First-principles data

compound, space group, system, method, remark, result
arsenious oxide, R3m, -3% uniaxial strain along [1-100], LDA, doubtful: it relaxed to a cell whose proportions differ from the given one's by over 8%, hole effective mass m_h* harmonically averaged over directions 0.657 m0; E_strain 5.958 meV/atom; uniaxial stress (tension positive) -3.863 GPa
Mo4S6TeSe, Pm, -, rev-vdW-DF2, -, hole effective mass m_h* harmonically averaged over directions 0.931 m0
Ca4 Mg1 Te5, R-3m, at 3 GPa, r²SCAN, -, hole effective mass m_h* harmonically averaged over directions 0.369 m0
Ga4 In1 N5, Cm, at 3 GPa, r²SCAN, -, hole effective mass m_h* harmonically averaged over directions 0.370 m0
Al4 N5 Sc1, Imm2, -, N12, doubtful, hole effective mass m_h* harmonically averaged over directions 1.536 m0
C18H8N4O2, C2/m, -, HSE06+D3(BJ), doubtful, hole effective mass m_h* harmonically averaged over directions 2.109 m0
Hf3ZrO8, P-4m2, -, vdW-DF-C09, doubtful, hole effective mass m_h* harmonically averaged over directions 1.188 m0
N6 O1 Sb4, Pnnm, -, PBEsol, -, hole effective mass m_h* harmonically averaged over directions 4.106 m0; isotropic shear modulus μ (Hill approximation) 20.19 GPa; Hill-averaged Young's modulus 54.20 GPa; VRH Poisson's ratio 0.342; v_L (polycrystal) 4.503 km/s